DFT results

Compound; Symmetry; System; Method; Density of states within about 0.2 eV of the Fermi energy [states/eV per atom]; Mean Fermi velocity ⟨vF⟩ [10⁵ m/s]; Strain energy per atom [meV/atom]; Shearing stress [GPa]
CSi3; P3m1; +3.6% shear strain between [0001] and [1-100]; DFT (PBEsol); 0.251; 5.737; 3.452; 2.159